Simulation summary

Compound & Case & Method & Remark & Result \\
\hline
methylated amorphous SiO$_2$ with 2.8 Si-CH$_3$/nm² and 1.4 OH/nm² (model of SiOCH) & reaction C2H3O2* + N2H4 → AcOH + NHNH2* at a full inhibitor layer of acetic acid (bound by AcOH + OH* → C2H3O2* + H2O; 0.7 per nm²), 1.45 nm² cell, gas at 10 Pa & transition-state theory on optB88-vdW//r2SCAN+rVV10 & r2SCAN+rVV10 missed its lab check on layers' densities and losses; a higher saddle may lie on the way; one patch of a glass that a learned potential made; the slab may have a lower form & Arrhenius activation energy of the reaction from the adsorbed state (250 °C) 0.66 eV; log10 of the rate constant of the reaction from the adsorbed state in s⁻¹ (250 °C) 6.2; log10 of the reverse rate constant in s⁻¹ (250 °C) 9.4; log10 of the reaction probability per collision (250 °C) -6.5 \\
TiN(111), with a full layer of O in the places of the next N, and H on one O in three & full inhibitor layer of 3-hexyne (bound by hexyne + H* → C6H11*), 1.62 nm² cell, 3.1 molecules per nm² & optB88-vdW//r2SCAN+rVV10 & r2SCAN+rVV10 missed its lab check on layers' densities and losses & mean reaction energy per molecule -1.55 eV \\
amorphous HfO2 with 6.7 OH per nm² & reaction acetone → acetone* (bound by its C and its O), 1.19 nm² cell, gas at 10 Pa & transition-state theory on r2SCAN+rVV10 & this method missed its lab check on sticking probabilities; one patch of a glass that a learned potential made; the product can fall back, so it assumes a further step that takes 1 s; with estimated vibrations & log10 of the net rate per site in s⁻¹, ignoring competing reactions (150 °C) -8.7; log10 of the net rate per site in s⁻¹, ignoring competing reactions (250 °C) -10.0; log10 of the net rate per site in s⁻¹, ignoring competing reactions (350 °C) -10.8; log10 of the net rate per site in s⁻¹, ignoring competing reactions (450 °C) -11.5 \\
Ru(0001) with a (2×2) overlayer of 0.25 ML O in hcp hollow sites & reaction HfCl4 → HfCl3* + Cl* at a full inhibitor layer of butanethiol (bound by BuSH → C4H9S* + ½ H2; 5.7 per nm²), 1.76 nm² cell & rev-vdW-DF2//r2SCAN+rVV10 & not checked against measurements; the inhibitors move aside, over an unknown barrier; the top may be a constrained point on the way into the layer & transition-state energy (relative to the separated reactants) 2.36 eV; activation barrier (from the adsorbed state) 2.64 eV; shift of the transition-state energy by the inhibitor (inhibited less uninhibited surface, each at its best site) 4.26 eV \\
W(110) with a (2×1) overlayer of 0.5 ML O in threefold hollow sites & reaction Ru(tmm)(CO)3 → C7H5O3Ru* + H* (by C-H scission, on the surface's metal atoms; Ru(tmm)(CO)3 = tricarbonyl(trimethylenemethane)ruthenium), 1.13 nm² cell & r2SCAN+rVV10 & not checked against measurements & reaction energy (from the separated reactants to the adsorbed products) -1.25 eV \\
bare Cu(111) & reaction HfCp(NMe2)3 → C11H22HfN3* + H* (by C-H scission; HfCp(NMe2)3 = (cyclopentadienyl)tris(dimethylamido)hafnium) at a full inhibitor layer of thiophene (bound by thiophene → C4H3S* + ½ H2; 4.7 per nm²), 1.48 nm² cell & optB88-vdW//r2SCAN+rVV10 & not checked against measurements & transition-state energy (relative to the separated reactants) 1.20 eV; activation barrier (from the adsorbed state) 2.02 eV; shift of the transition-state energy by the inhibitor (inhibited less uninhibited surface, each at its best site) 1.73 eV \\